DFT results

Calculations on the reaction O-[C3H9Si]* + GaMe3 → O-GaMe2* + [C3H9Si]Me (GaMe3 = trimethylgallium) at a full inhibitor layer of (dimethylamino)trimethylsilane (bound by SiMe3(NMe2) + H* → SiC3H9* + C2H7N; 2.8 per nm²), less one molecule per cell, on amorphous SiO₂ with 4.1 OH/nm² (1.45 nm² periodic slab model) with optB88-vdW//r2SCAN+rVV10 (remark: not checked against measurements; one patch of a glass that a learned potential made; the slab has a lower form) yield a TS energy relative to separated reactants of 1.52 eV and a reaction barrier from the adsorbed state of 2.22 eV. Calculations on the reaction [C6H5S]* + Mo(CO)6 → [C6H5S]Mo(CO)5* + CO at a full inhibitor layer of benzenethiol (bound by PhSH → C6H5S* + ½ H2; 2.8 per nm²) on bare TiN(100) slab (1.78 nm² periodic slab model) with r2SCAN+rVV10 (remark: not checked against measurements; an unconfirmed saddle) yield a TS energy relative to separated reactants of 0.65 eV. With optB88-vdW//r2SCAN+rVV10, we obtain for the reaction O-[C3H9Si]* + HfCpCl3 → O-Hf(C5H5)Cl2* + [C3H9Si]Cl (HfCpCl3 = trichloro(cyclopentadienyl)hafnium) at a full inhibitor layer of (dimethylamino)trimethylsilane (bound by SiMe3(NMe2) + H* → SiC3H9* + C2H7N; 2.5 per nm²) on amorphous HfO₂ with 6.7 OH/nm² (1.19 nm² periodic slab model) (remark: not checked against measurements; one patch of a glass that a learned potential made) a TS energy relative to separated reactants of 1.48 eV, a reaction barrier from the adsorbed state of 2.42 eV, a ΔE_rxn (separated reactants → adsorbed products) of -0.66 eV and a reaction energy from the separated reactants to the separated products of 0.07 eV. Calculations on the reaction SiH2(NEt2)2 → C8H21N2Si* + H* (by C-H scission; SiH2(NEt2)2 = bis(diethylamino)silane) at a full inhibitor layer of butanethiol (bound by BuSH → C4H9S* + ½ H2; 5.7 per nm²), less one molecule per cell, on clean (0001) surface of ruthenium (1.57 nm² periodic slab model) with optB88-vdW//r2SCAN+rVV10 (remark: not checked against measurements; an unconfirmed saddle) yield a TS energy relative to separated reactants of 0.53 eV, a reaction barrier from the adsorbed state of 1.43 eV and an ETS(inhibited) − ETS(uninhibited), each at its best site of 3.33 eV. Calculations on the reaction [C4H9S]* + CoCp2 → C5H5* + [C4H9S]Co(C5H5) (CoCp2 = bis(cyclopentadienyl)cobalt) at a full inhibitor layer of butanethiol (bound by BuSH → C4H9S* + ½ H2; 6.1 per nm²), less one molecule per cell, on bare Co(0001) (1.47 nm² cell) with rev-vdW-DF2//r2SCAN+rVV10 (remark: not checked against measurements; a structure isn't fully relaxed; an inhibitor lifts off the surface, over an unknown barrier; from a constrained structure, not a true saddle; its electronic state is in doubt) yield a TS energy relative to separated reactants of 2.32 eV and a reaction barrier from the adsorbed state of 2.75 eV. Calculations on the reaction Hf(NMe2)4 → HfC6H18N3* + C2H6N* (Hf(NMe2)4 = tetrakis(dimethylamido)hafnium) at a full inhibitor layer of butanethiol (bound by BuSH → C4H9S* + ½ H2; 5.0 per nm²), less one molecule per cell, on (2×1)-O/Mo(110) with 1/2 ML of O at 3-fold sites (1.82 nm² periodic slab model) with optB88-vdW//r2SCAN+rVV10 (remark: not checked against measurements; from a constrained structure, not a true saddle; the inhibitors move aside, over an unknown barrier; the reference layer relaxed to a lower form) yield a TS energy relative to separated reactants of 2.02 eV and a reaction barrier from the adsorbed state of 2.96 eV. Calculations on the reaction MoCl5 → MoCl4* + Cl* at a full inhibitor layer of imidazole (bound by imidazole → C3H3N2* + ½ H2; 6.1 per nm²) on clean (110) surface of tungsten (1.48 nm² periodic slab model) with rev-vdW-DF2//r2SCAN+rVV10 (remark: not checked against measurements; the inhibitors move aside, over an unknown barrier) yield a TS energy relative to separated reactants of -1.19 eV and an ETS(inhibited) − ETS(uninhibited), each at its best site of 4.95 eV. With r2SCAN+rVV10, we obtain for the reaction O-[C3H9Si]* + HfCl4 → O-HfCl3* + [C3H9Si]Cl at a full inhibitor layer of (dimethylamino)trimethylsilane (bound by SiMe3(NMe2) + H* → SiC3H9* + C2H7N; 3.4 per nm²), less one molecule per cell, on Si(100)-(2×1), with one OH and one H on each dimer, and every OH on the same side of the row (1.18 nm² cell) (remark: not checked against measurements) a TS energy relative to separated reactants of 1.15 eV, a reaction barrier from the adsorbed state of 2.14 eV, a ΔE_rxn (separated reactants → adsorbed products) of -0.93 eV and a reaction energy from the separated reactants to the separated products of -0.60 eV. Calculations on the reaction HfCp(NMe2)3 → Hf(C5H5)(NMe2)2* + NMe2* (HfCp(NMe2)3 = (cyclopentadienyl)tris(dimethylamido)hafnium) on bare Cu(100) (1.01 nm² cell) with RPBE//r2SCAN+rVV10 (remark: r2SCAN+rVV10 missed its lab check on barriers; crowded by its periodic images) yield a TS energy relative to separated reactants of 2.48 eV. Calculations on the reaction [C5H4N]H* + HfCl4 → [C5H4N]HfCl3* + HCl at a full inhibitor layer of pyridine (bound by pyridine → C5H4N* + H*; 2.0 per nm²) on Mo native oxide, modeled as a-MoO₃ with 4.1 OH/nm² (1.46 nm² periodic slab model) with r2SCAN+rVV10 (remark: not checked against measurements; from a constrained structure, not a true saddle; one patch of a glass that a learned potential made) yield a TS energy relative to separated reactants of 0.31 eV. Calculations on the reaction N-H* + Ru(tmm)(CO)3 → N-Ru(CO)3(tmm·H)* (Ru(tmm)(CO)3 = tricarbonyl(trimethylenemethane)ruthenium) at a full inhibitor layer of 1,2-ethanedithiol (bound by ethanedithiol + NH2* → C2H5S2* + NH3; 3.4 per nm²), less one molecule per cell, on a-Si₃N₄ slab terminated by NH₂ (4.3 nm⁻²) and NH (4.3 nm⁻²) (1.16 nm² periodic slab model) with r2SCAN+rVV10 (remark: not checked against measurements; from a constrained structure, not a true saddle; its edge-sharing tetrahedra may be unusually reactive; one patch of a glass that a learned potential made; the reference layer relaxed to a lower form; the slab has a lower form; the true top may be higher) yield a TS energy relative to separated reactants of 0.56 eV and an ETS(inhibited) − ETS(uninhibited), each at its best site of 0.19 eV. Calculations on the reaction Ru(tmm)(CO)3 → Ru(tmm)(CO)2* + CO (Ru(tmm)(CO)3 = tricarbonyl(trimethylenemethane)ruthenium) at a full inhibitor layer of (dimethylamino)trimethylsilane (bound by SiMe3(NMe2) → SiMe3(NMe2)*; 0.9 per nm²) on a-Al₂O₃ (F coverage: 7.2 nm⁻²) (1.11 nm² periodic slab model) with r2SCAN+rVV10 (remark: not checked against measurements; one patch of a glass that a learned potential made; the slab has a lower form) yield a TS energy relative to separated reactants of 0.94 eV, a reaction barrier from the adsorbed state of 1.84 eV, an ETS(inhibited) − ETS(uninhibited), each at its best site of 0.45 eV, a ΔE_rxn (separated reactants → adsorbed products) of 0.84 eV and a reaction energy from the separated reactants to the separated products of 1.05 eV.